With a mean-field microkinetic model on rev-vdW-DF2 (worse than guessing on published processes), we obtain for thermal ALD cycle [RhCl(PF₃)₂]2/purge/HCHO/purge for Rh growth on Rh(111) (doses: 10 Pa for 2 s then 100 Pa for 10 s, with 5 s purges) (remark: this model missed its lab check; no growth of Rh; that may be false, as this functional puts deposition too far uphill) a net Rh growth per cycle (100 °C) of 0.020 atoms/nm².
Calculations on a substitutional Ge impurity at the Y site in cubic yttrium(III) oxide (space group #206) (minimum-energy configuration at every charge state) with HSE (remark: not checked against measurements) yield a relaxation volume (charge +1, Fermi level at the valence band top) of -9.9 Å³, a relaxation volume (charge +1, Fermi level at the conduction band bottom) of -5.2 Å³, a slope of the formation energy with tensile biaxial strain in the (001) plane (charge +1, Fermi level at the valence band top, minimum over orientations) of 59 meV/%, a slope of the formation energy with tensile biaxial strain in the (001) plane (charge +1, Fermi level at the valence band top, maximum over orientations) of 114 meV/%, a slope of the formation energy with tensile strain under uniaxial stress along [110] (charge +1, Fermi level at the valence band top, minimum over orientations) of -6 meV/% and a slope of the formation energy with tensile strain under uniaxial stress along [110] (charge +1, Fermi level at the valence band top, maximum over orientations) of 53 meV/%.
With transition-state theory on HSE06-D3(BJ)//r2SCAN+rVV10, we obtain for H2O adsorbed on a full inhibitor layer of bis(dimethylamino)dimethylsilane (bound by SiMe2(NMe2)2 + H* → SiC4H12N* + C2H7N; 3.1 per nm²) on amorphous Ta₂O₅ with 4.7 OH/nm² (surface cell area 1.27 nm², p = 10 Pa) (remark: r2SCAN+rVV10 missed its lab check on layers' densities and losses; one patch of a glass that a learned potential made; the slab has a lower form) a log10 of the equilibrium fractional coverage by the intact molecule, ignoring reactions (250 °C) of -6.3.
Calculations on the aqueous cleavage of the Si-B bond of SiH2(OH)-BH3⁻ (a cluster model of boron-doped silicon) by water (3 further explicit waters, in pure water, direct path with no adduct) with LC-ωPBE-D3(BJ)/SMD//B3LYP-D4 (remark: this method missed its lab check) yield a Gibbs energy barrier at 25 °C (largest rise from the reactants or any minimum reached first) of 140.1 kJ/mol and a log10 of the Eyring rate per bond in s⁻¹ (25 °C, in pure water) of -11.8.
With rev-vdW-DF2, we obtain for gaseous Hf2I8, the dimer of HfI4 (from the crystal with space group C2/c, 4 formula units per primitive cell) a dipole moment of 0.20 D and a lowest harmonic wavenumber of 3 cm-1.
With r²SCAN, we obtain for Ru at the Σ27(115)[11̄0] STGB in fcc Cu (on the Cu site under the strongest compression, 1 solute/1.00 nm²) (remark: this method missed its lab check) a segregation energy from a substitutional site in bulk Cu (negative if bound) of 0.18 eV.
With r2SCAN+rVV10, we obtain for the etch step (*Si)Si(OH)3 → *Si(OH) + Si(OH)2(g) (Si(OH)2 leaving) on H-terminated Si(111) (one H per surface Si atom) (computational cell spanning 1.15 nm² in the surface plane) (remark: the saddle covers only part of the step) a Si-O distance at the transition state (a bond that the reaction forms) of 1.82 Å, a Si-O distance at the transition state (a bond that the reaction breaks) of 1.85 Å and a Si-Si distance at the transition state (a bond that the reaction breaks) of 2.59 Å.
Calculations on gaseous AlH(OH) (name: hydrido(hydroxo)aluminium) with ωB97M-V//ωB97X-D3(BJ) (remark: not checked against measurements) yield a vertical ionization energy of 7.80 eV, an adiabatic ionization energy of 6.95 eV, a vertical electron affinity of 0.83 eV, an adiabatic electron affinity of 1.12 eV and an anion vertical detachment energy of 1.49 eV.
Calculations on S on O's site next to a vacancy of Si in α-quartz SiO2 (space group P3221) (charge 0, atom: O with 2 Si at 1.63 to 1.78 Å, 1.7 Å from the defect) with r²SCAN yield a Bader charge of O (ground state) of -1.59 e and a change in the Bader charge of O (from the perfect crystal) of 0.03 e.
With r2SCAN+rVV10, we obtain for (Zn, O)-codoped zb-AlN (Zn on 8.33% of cation sites, O on 8.33% of anion sites) (fully relaxed, single Al₄₄Zn₄N₄₄O₄ SQS) (remark: not checked against measurements) a lattice constant a of 4.377 Å.
Calculations on the O atom (of those within 4 Å) whose 1s level changes most at an O vacancy holding one H (charge -1; with two electrons trapped on metals) in a-GaZnO (Ga:Zn = 1:5) with r2SCAN ΔSCF (remark: not checked against measurements; a learned potential made the glass; without the cell's charged background, about 0.2 eV higher per unit of positive charge; some sites may ionize in a larger cell; most sites are probably less stable than at charge +1) yield a core-level O 1s binding-energy shift (relative to its element's mean in the defect-free film, mean over 6 sites) of -0.48 eV, a core-level O 1s binding-energy shift (relative to its element's mean in the defect-free film, lowest of 6 sites) of -1.14 eV and a core-level O 1s binding-energy shift (relative to its element's mean in the defect-free film, highest of 6 sites) of 0.03 eV.
With optB88-vdW//r2SCAN+rVV10, we obtain for the reaction O-H* + HfI4 → O-HfI3* + HI at a full inhibitor layer of aniline (bound by aniline + OH* → C6H6N* + H2O; 4.2 per nm²) on amorphous HfO₂ with 6.7 OH/nm² (cell footprint 1.19 nm²) (remark: not checked against measurements; one patch of a glass that a learned potential made; other bonds change too) a reaction energy (from the separated reactants to the adsorbed products) of 0.87 eV and a reaction energy (from the separated reactants to the separated products) of 0.11 eV.
With detailed balance with unit sticking on optB88-vdW//rev-vdW-DF2, we obtain for Mo(111) with adsorbed SiH₃OH (remark: the same calculation in rev-vdW-DF2 missed its lab check on binding energies) a log10 of the desorption rate constant in s⁻¹ (200 °C) of -2.0, a log10 of the desorption rate constant in s⁻¹ (300 °C) of 1.3 and a log10 of the desorption rate constant in s⁻¹ (400 °C) of 3.5.
With r²SCAN, we obtain for B-substituted wurtzite AlN (4.17% cation-site substitution) (fully relaxed, single Al₄₆B₂N₄₈ SQS) a longitudinal sound speed along c at open circuit of 11.26 km/s.
With HSE06 on r2SCAN geometries, we obtain for an O atom (bonded to 1 In and 3 Zn; 3.09 Å from the defect) at an O vacancy holding one H (charge +1; as H on metal; the missing O was bonded to 3 In and 1 Zn; nearest metals Zn at 1.9 Å, In at 2.2 Å, In at 2.4 Å, In at 2.6 Å and In at 3.5 Å) in amorphous In-Ga-Zn-O (In:Ga:Zn = 2:1:1) (remark: such values missed their lab check; a learned potential made the glass) a quadrupole coupling C_Q of ¹⁷O of -3.45 MHz.
Calculations on a substitutional Pb impurity at the Bi site in Aurivillius-phase SBT (space group #36) with r²SCAN yield a Bader charge of the Pb atom (defect charge -1) of 1.42 e.
Calculations on an F-decorated MoS₂ single layer, 2.9 F adatoms per nm² (simulation cell with a 1.40 nm² cross-section parallel to the surface) with r2SCAN+rVV10 (remark: a rebuilt layer, which a real surface needn't reach; its electronic state is in doubt) yield a number of broken back bonds in the cell of 6.
Calculations on MoO2Cl2 adsorbed on a full inhibitor layer of HCOOH (bound by HCOOH + OH* → CHO2* + H2O; 4.5 per nm²), less one molecule per cell, on amorphous Al₂O₃ with 7.2 OH/nm² (cell footprint 1.11 nm²) with HSE06-D3(BJ)//r2SCAN+rVV10 (remark: not checked against measurements; one patch of a glass that a learned potential made; the slab has a lower form) yield a molecular adsorption energy (negative if bound) of -0.96 eV.
Calculations on the (111) CTB in CdTe (cadmium(II) telluride) (space group #216) (rotational twin, free-hole concentration 2×10²⁰ cm⁻³) with r²SCAN yield an expansion normal to the fault of 0.013 Å.
Calculations on the gas-phase dissociation B(SiMe3)Cl2⁻ → B(SiMe3)Cl + Cl⁻ with ωB97M-V//ωB97X-D3(BJ) (remark: not checked against measurements) yield a dissociation energy at 0 K of 2.13 eV.
With HSE06 on r2SCAN geometries, we obtain for a Zn atom (bonded to 4 O at 1.93 to 1.98 Å) in a-InZnO (In:Zn = 2:1) (quenched structure 2, no defects) (remark: such values missed their lab check; a learned potential made the glass) a quadrupole coupling C_Q of ⁶⁷Zn of 12.3 MHz.
With HSE06 on r2SCAN+rVV10 geometries, we obtain for rutile-type TiO₂ with 1 Zr substituted for Ti per 8 formula units (pseudomorphic (101) film on MoO₂, P1 symmetry) (remark: not checked against measurements; for one orientation of the dopants) a calculated band gap of 3.7 eV.
With harmonic transition-state theory on r2SCAN+rVV10//rev-vdW-DF2, we obtain for *NH₂N → *NH₂ + *N over Ru(0001) (remark: the same calculation in rev-vdW-DF2 missed its lab check on barriers) a log10 of the forward rate constant in s⁻¹ (200 °C) of 7.9, a log10 of the forward rate constant in s⁻¹ (300 °C) of 8.8, a log10 of the forward rate constant in s⁻¹ (400 °C) of 9.5 and a log10 of the backward rate constant in s⁻¹ (300 °C, per site at unit coverages) of -6.5.
Calculations on an O atom (bonded to 1 Ga and 2 Zn; to 1 Ga and 3 Zn without the defect; 3.81 Å from the defect) at an O vacancy holding two H (charge 0; as two H on metals; the missing O was bonded to 1 In, 1 Ga and 2 Zn; nearest metals Ga at 1.8 Å, Zn at 1.8 Å, Zn at 2.5 Å, In at 2.9 Å and Zn at 3.5 Å) in amorphous In-Ga-Zn-O (In:Ga:Zn = 1:3:6) with HSE06 on r2SCAN geometries (remark: such values missed their lab check; a learned potential made the glass; includes a lasting rearrangement of the glass) yield a quadrupole coupling C_Q of ¹⁷O of 6.00 MHz.
With LDA, we obtain for two-layer HfSe₂ in antiparallel alignment with one layer translated half the way from AbC AcB to AbC BaC stacking (vertical pressure Pz = 4 GPa, site labels in bottom-up order, uppercase anions) (remark: not checked against measurements) an energy (enthalpy) relative to AbC AcB stacking of 35.18 meV per unit cell and an interlayer spacing between the facing atomic planes of 2.738 Å.
Calculations on monoclinic (P21/c) ZrO₂ where La and Gd occupy 6.25% and 6.25% of the cation sites and compensating vacancies occupy 3.12% of the O sites (fully relaxed, single Zr₂₈La₂Gd₂O₆₂ SQS) with GGA-PBEsol (remark: not checked against measurements; the polar phase is strongly distorted) yield an energy relative to the polar Pca21 phase of -14.3 meV per formula unit.
Calculations on SiFI adsorbed on Si/Ti-terminated C54-TiSi2(131) (axes a < b < c) with optB88-vdW//rev-vdW-DF2 (remark: the same calculation in rev-vdW-DF2 missed its lab check; some starts fell apart, so it may be short-lived) yield a formation energy (against HF(g), SiH4(g), HI(g) and H2(g)) of -3.77 eV.
Calculations on a Si dangling bond (backed by three Si, a model of the Pb1 centre) near the interface of SiO₂/Si(001) interface (0.6 Å into the Si from interface 2, total charge 0, reaction: Si-H + HCl → Si-Cl + H2) with RPBE (remark: one path at one site in one model; not checked against measurements) yield a forward barrier of 0.90 eV, a reverse barrier of 1.58 eV and a reaction energy (final less initial state) of -0.69 eV.
Calculations on the gas-phase reaction PtI2 → PtI + I with PBE0-D3(BJ) (remark: spin-orbit coupling is treated only roughly) yield a Pt-I distance to the leaving ligand in the reactant of 2.443 Å, a total Wiberg-Mayer bond order to the leaving ligand of 1.00, a relaxed force constant of the bond that breaks of 231 N/m, a Bader charge on the leaving ligand in the reactant of -0.05 e and an electronic dissociation energy to unrelaxed fragments of 283 kJ/mol.
Calculations on polar orthorhombic (Pca21) ZrO2 with N on 3.12% of the anion sites and F on 3.12% of the anion sites (cell and ions relaxed to zero stress, Zr₃₂O₆₀N₂F₂ cell, single-domain state, 1 along the long axis, 3 along P measured from the fluorite phase) with GGA-PBEsol (remark: not checked against measurements) yield an elastic constant C44 of 79 GPa, an elastic constant C55 of 83 GPa and an elastic constant C66 of 116 GPa.
With HSE06 (partly with r2SCAN force constants) + T-matrix and Boltzmann transport, we obtain for a substitutional Na atom in cubic diamond (carbon) (neutral charge state, spin moment 3 μB, defect density 1×10²⁰ cm⁻³) (remark: the same calculation in r2SCAN missed its lab check; leaves out scattering by the defect's spin or reorientation; from a small supercell, whose images affect the defect strongly; rough, as an atom is too loosely held to be harmonic) a mean phonon-defect scattering rate from the force-constant change alone (4 THz) of 61 ns⁻¹, a mean phonon-defect scattering rate from the force-constant change alone (6 THz) of 27 ns⁻¹, a mean phonon-defect scattering rate from the force-constant change alone (8 THz) of 18 ns⁻¹, a mean phonon-defect scattering rate from the force-constant change alone (12 THz) of 49 ns⁻¹, a mean phonon-defect scattering rate from the force-constant change alone (16 THz) of 120 ns⁻¹ and a mean phonon-defect scattering rate from the force-constant change alone (24 THz) of 120 ns⁻¹.
Calculations on the reaction C6H6* → cyclo[CCHCHCHCHCH]* + H* on Si-terminated Mo3Si(110) with rev-vdW-DF2 (remark: not checked against measurements) yield a reaction energy (each species adsorbed separately) of 0.20 eV.